First-principles data

SiNF (Pca2$_{1}$); diffusion Monte Carlo on cohesion (with LDA's fixed nodes, against r2SCAN); DMC correction to the cohesive energy 0.06 eV atom⁻¹
Cs$_{2}$CI (I$\bar{4}$2d); diffusion Monte Carlo on cohesion (with LDA's fixed nodes, against r2SCAN); DMC correction to the cohesive energy 0.08 eV atom⁻¹
PON (I212121); diffusion Monte Carlo on cohesion (with LDA's fixed nodes, against r2SCAN); DMC correction to the cohesive energy -0.02 eV atom⁻¹
CaBr$_{2}$F$_{8}$ (P4/mcc); diffusion Monte Carlo on cohesion (with LDA's fixed nodes, against r2SCAN+rVV10); DMC correction to the cohesive energy -0.28 eV atom⁻¹
Mg$_{2}$Be$_{2}$ON$_{2}$ (R$\bar{3}$m); diffusion Monte Carlo on cohesion (with LDA's fixed nodes, against r2SCAN+rVV10); DMC correction to the cohesive energy -0.25 eV atom⁻¹
TeO2F2 (P21/c); diffusion Monte Carlo on cohesion (with LDA's fixed nodes, against r2SCAN+rVV10); DMC correction to the cohesive energy -0.44 eV atom⁻¹
wurtzite beryllium selenide; diffusion Monte Carlo on cohesion (with LDA's fixed nodes, against r2SCAN); DMC correction to the cohesive energy -0.13 eV atom⁻¹
Y3ScO6 (Ia-3); diffusion Monte Carlo on cohesion (with LDA's fixed nodes, against r2SCAN); DMC correction to the cohesive energy 0.03 eV atom⁻¹
arsenic selenide (As$_{2}$Se$_{3}$) (Pbcn); diffusion Monte Carlo on cohesion (with LDA's fixed nodes, against r2SCAN); DMC correction to the cohesive energy -0.03 eV atom⁻¹
barium scandium selenide (BaSc$_{2}$Se$_{4}$) (P2/m); diffusion Monte Carlo on cohesion (with LDA's fixed nodes, against r2SCAN); DMC correction to the cohesive energy -0.01 eV atom⁻¹
SrI2 (P42/mnm); diffusion Monte Carlo on cohesion (with LDA's fixed nodes, against r2SCAN); DMC correction to the cohesive energy 0.09 eV atom⁻¹
SbO2F (P21/c); diffusion Monte Carlo on cohesion (with LDA's fixed nodes, against r2SCAN); DMC correction to the cohesive energy 0.11 eV atom⁻¹